Simulation summary

With PBEsol, we obtain for Pt2Si (I4/mmm) a density of states N(E) averaged over approximately E_F ± 0.4 eV of 0.276 states/eV per atom.